transition-state theory on ωB97M-V//r2SCAN+rVV10 gives the reaction O-H* + HfCpCl3 → O-Hf(C5H5)Cl2* + HCl (HfCpCl3 = trichloro(cyclopentadienyl)hafnium) on amorphous Ta2O5 with 4.7 OH per nm² (1.27 nm² cell, gas at 10 Pa) (remark: r2SCAN+rVV10 missed its lab check on sticking probabilities; includes a surface proton's move; one patch of a glass that a learned potential made; other bonds change too; the slab has a lower form; with estimated vibrations) an Arrhenius Ea of the reaction from the adsorbed state at 250 °C of 0.90 eV and a log10 of the first-order rate constant for reaction of the adsorbed species, in s⁻¹, at 250 °C of 3.9. r2SCAN ΔSCF on r2SCAN+rVV10 geometries predicts that an N atom (in C8H19MoN2O; bonded to C and Mo; accepting an H bond from O) of the adsorbed product of the step O-Mo(NtBu)2(NMe2)* + H2O → O-Mo(NtBu)2(OH)* + HNMe2 (earlier: Mo(NtBu)2(NMe2)2 binds at O-H and loses NMe2 as HNMe2) on OH-terminated α-cristobalite SiO2(101) bearing 4.9 single Si–OH groups per square nanometer (at a coverage of 0.61/nm²) (remark: its lab check passed, but had no case like this; the product may have lower forms) has an EB(N 1s) (adsorbate-free surface E_vac = 0, calibrated to one experimental line) of 402.93 eV. r2SCAN (VASP) predicts that Si_Sb at the (111) intrinsic stacking fault in indium monoantimonide (InSb) in F-43m, no. 216 (charge state -1) has a Bader charge of Si at the site nearest the fault plane of -0.4 e, a closest silicon–indium contact at the position nearest the plane of the fault of 2.618 Å, an off-center displacement of Si at the site closest to the fault plane of 0.01 Å, a Q_Bader(Si), far from the fault of -0.3 e, a shortest Si–In bond length far from the fault of 2.616 Å and a Si off-site displacement (far from the fault plane) of 0.00 Å. LAK on r2SCAN geometries predicts that an O atom (bonded to 3 In and 1 Ga; 2.89 Å from the defect) at interstitial H (charge -1; as H on metal; nearest metals Zn at 1.8 Å, In at 1.8 Å, Ga at 2.3 Å, Zn at 2.6 Å and In at 3.5 Å) in amorphous phase of In-Ga-Zn-O with 3:1:2 cation stoichiometry (remark: such values missed their lab check; a learned potential made the glass; usually not the lowest form at this charge; the sign means little, as η is near 1) has a ¹⁷O C_Q of 1.90 MHz. HISS gives a Ti interstitial (Ti_i) in monoclinic hafnium(IV) oxide (N↑ − N↓ equivalent to 0 μB at q = +2 and 1 μB at q = +1) (remark: the spin is unsure; a lower electronic state was found; such values missed their lab check) an Eem^vert (e⁻ capture, initial q = +2) of 0.86 eV and a vertical photoionization energy for electron emission from charge state +1 of 2.65 eV. RPBE on rescaled r2SCAN geometries predicts that He bound to the Ti vacancy in titanium(III) nitride (TiN) in Fm-3m, no. 225 (6 N neighboring He, counting the cost of forming the Ti vacancy, chemical potentials from gas-phase He and elemental Ti) (remark: not checked against measurements) has a heat of solution without zero-point correction of 4.11 eV and a zero-point-corrected dissolution energy (zero-point term from r²SCAN) of 4.22 eV. r2SCAN+rVV10 predicts that ZrO2 (polar orthorhombic, Pca2_1) co-doped with La on 6.25% and Gd on 6.25% of cation sites, with charge-compensating vacancies on 3.12% of the O sublattice (zero stress, one Zr28La2Gd2O62 special quasirandom structure (SQS)) (remark: not checked against measurements; the polar phase is strongly distorted; 4f levels left out) has a calculated bandgap energy (counting any defect levels) of 4.10 eV. PBE0-D3(BJ)//ωB97X-D3(BJ) gives gaseous IrO2F2 (name: difluorodioxoiridium) (remark: not checked against measurements; the double hybrid and the other functionals disagree) an anion vertical electron detachment energy (VEDE) of 5.00 eV. harmonic transition-state theory on optB88-vdW//rev-vdW-DF2 predicts that the dissociation of adsorbed PF into adsorbed F and P on Si-terminated tetragonal MoSi2(112) (remark: the same calculation in rev-vdW-DF2 missed its lab check on barriers; the surface itself rearranges) has a log₁₀(k_−1/s⁻¹), reverse step, per site with θ = 1 for each reacting adsorbate, T = 300 °C of -6.7. transition-state theory on rev-vdW-DF2//r2SCAN+rVV10 predicts that the reaction RuO4 → RuO3* + O* at a full inhibitor layer of aniline (bound by aniline → C6H6N* + ½ H2; 5.4 per nm²) on clean (111) facet of Cu (1.48 nm² slab cell, gas phase at 10 Pa) (remark: not checked against measurements; from a constrained structure, not a true saddle; the top may be a constrained point on the way into the layer; with estimated vibrations) has a log10 of the first-order rate constant for reaction of the adsorbed species, in s⁻¹, at 250 °C of -25.0. DD-r2SCAN predicts that Au on a lattice site (AuSi) in diamond cubic elemental silicon in Fd-3m, no. 227 (N↑ − N↓ equivalent to 1 μB at q = 0 and 0 μB at q = -1) (remark: the spin is unsure; such values missed their lab check) has an emission FWHM at 0 K for electron capture in charge state 0 of 0.10 eV. HSE06 on r2SCAN geometries predicts that an In atom (bonded to 6 O; 2.62 Å from the defect) at interstitial H (charge -1; as H on metal; nearest metals Zn at 1.5 Å, In at 2.2 Å, Zn at 2.5 Å, In at 2.6 Å and Zn at 2.8 Å) in a-In-Zn-O (cation ratio In:Zn = 1:2) (remark: such values missed their lab check, which had only other elements; a learned potential made the glass; usually not the lowest form at this charge; includes a lasting rearrangement of the glass) has a ¹¹⁵In NQCC (C_Q) of -314 MHz. r2SCAN+rVV10 predicts that the etch step (*Ge)3Ge(OH) + HF(g) → (*Ge)2GeF(OH) + *GeH (HF breaking the Ge-Ge back bond) on H-Ge(111) surface with each top Ge atom singly terminated (1.25 nm² surface cell) (remark: a structure isn't fully relaxed; its k-points omit Γ, so the gap may be too wide) has a vacuum-referenced highest occupied eigenvalue of the slab prior to the step of -4.75 eV and a LUMO level of the slab before the etch step (E_vac = 0) of -3.27 eV. HSE06-D3(BJ)//r2SCAN+rVV10 predicts that the reaction Ga(CH3)2* + F* → Ga vacancy + GaF(CH3)2(g) at a top Ga atom (originally bonded to 3 F and 2 O) on fluorinated β-Ga2O3(010), with 11.6 F per nm² (1.37 nm² cell) (remark: not checked against measurements; a state may be metastable; the surface is metastable, as it has a lower form) has an E_des(etch product) of 3.13 eV. r2SCAN-D4//ωB97X-D3(BJ) gives gaseous SbOBr3 (name: tribromooxoantimony) (remark: not checked against measurements) an IP_vert of 10.26 eV, an adiabatic ionization energy of 9.73 eV, an EA_v of 2.22 eV, an electron affinity (adiabatic) of 3.36 eV and an anion vertical electron detachment energy (VEDE) of 3.95 eV. HSE06 on r2SCAN+rVV10 geometries predicts that V/N co-substituted polar orthorhombic HfO2, V at 3.12% of the cation sublattice and N at 1.56% of the anion sublattice (zero pressure, single Hf31VO63N SQS realization, uniform (no nucleation or domain walls) switching through the tetragonal phase) (remark: the tetragonal structure is distorted) has a calculated bandgap energy (at the transition state) of 3.71 eV. r²SCAN predicts that an In atom (bonded to 6 O; 3.77 Å from the defect) at an O vacancy holding two H (charge +2; as one H on metal and a hydroxyl; the missing O was bonded to 2 In, 1 Ga and 1 Zn; nearest metals Zn at 1.9 Å, In at 2.2 Å, Ga at 2.4 Å, In at 2.6 Å and Zn at 3.2 Å) in amorphous phase of In-Ga-Zn-O with 2:1:2 cation stoichiometry (remark: not checked against measurements; a learned potential made the glass; without the cell's charged background, about 0.2 eV higher per unit of positive charge; with the core hole its sign may differ) has an initial-state In 1s binding energy relative to the average for indium in the defect-free film of 0.47 eV and an initial-state In 1s core-level binding energy shift relative to the same atom in the defect-free structure of -0.04 eV. transition-state theory on r2SCAN+rVV10 (no better than guessing on published processes) gives the initial uptake of MoF6 with no inhibitor on bare Mo(110) versus amorphous Al2O3 with 7.2 F per nm² (precursor pressure of 10 Pa) (remark: this method missed its lab check on sticking probabilities; first steps on ideal surfaces, not a film's selectivity; one patch of a glass that a learned potential made; the slab has a lower form; this approach missed its lab check on selectivity; uptake on Mo(110) may be too high; uptake on fluorinated Al2O3 is rough) a log10 of the uptake rate on Mo(110) over that on fluorinated Al2O3 (250 °C) of 0.0. r²SCAN predicts that a Ga atom (neighbours O at 1.83, 1.85 and 1.90 Å; nearest metal Ga at 3.12 Å; 1.83 Å from the defect) with the most spin in its sphere at an O vacancy (charge +1; the missing O was bonded to 1 Ga and 3 Zn; nearest metals Ga at 1.8 Å, Zn at 2.1 Å, Zn at 2.9 Å, Zn at 3.1 Å and Ga at 3.3 Å) in a-InGaZnO4 (cooling rate 3 K/ps) (remark: not checked against measurements; a learned potential made the glass; it may ionize in a larger cell; this method's Ga and In couplings were 30 to 70% too small in two measured radicals; the isotropic part lacks core polarization; this form is never the stable one in HSE06) has a ⁶⁹Ga isotropic HFC constant of 2218 MHz, a smallest-magnitude principal component of the ⁶⁹Ga HFC tensor of 2145 MHz, an intermediate-magnitude principal value of the ⁶⁹Ga hyperfine tensor of 2147 MHz and a principal ⁶⁹Ga hyperfine coupling constant of largest magnitude of 2362 MHz. PBEsol ΔSCF on r2SCAN+rVV10 geometries predicts that a C atom (bonded to 3 H and N; one of 6 alike) of intact adsorbed SiH(NMe2)3 on clean Si-Co-Si trilayer-terminated CoSi2(111) (at a coverage of 0.91/nm²) (remark: its lab check passed, but had no case like this; at best metastable, as a reacted form is lower; the hole is probably overscreened in this small cell) has a C 1s binding energy (referenced to the Fermi level, calibrated to one measured line) of 286.05 eV. r2SCAN with spin–orbit coupling + Boltzmann transport gives Ti2Rh in I4/mmm (remark: the same calculation in r2SCAN missed its lab check) a ρph along the a axis at 373 K of 10.7 μΩ cm, a phonon-limited electrical resistivity along c at 373 K of 21.0 μΩ cm and a ρph,avg at 373 K (average over directions) of 12.8 μΩ cm. rev-vdW-DF2 predicts that the decomposition of CH3NH* to CH2NH* and H* on the Sc/Si-terminated (010) surface of ScSi indexed with c < a < b (remark: this method missed its lab check) has an ETS − EIS, with the adsorbed reactant as initial state of 1.25 eV. PBE0-D3(BJ)//ωB97X-D3(BJ) gives the reactant-side complex (MoO2Br2 + HOSiH2OSiH2OH → MoO2(OSiH2OSiH2OH)Br + HBr, gas phase) (singlet; second reactant: a molecular model of a pair of neighbouring silanols; surface modeled: silica) (remark: not checked against measurements) a 298 K enthalpy referenced to the isolated reactants of -61.4 kJ/mol. ωB97M-V/SMD//B3LYP-D4 predicts that the aqueous-phase reaction between SiH3F and H2O forming HF and SiH3(OH) (undissociated solutes at 1 mol L⁻¹ in pure water, no explicit solvent molecules) (remark: checked against only a few measurements; the continuum hydrates HF too weakly) has a Gibbs free energy of reaction at 25 °C of 32.3 kJ/mol and an electronic energy of reaction of 41.3 kJ/mol.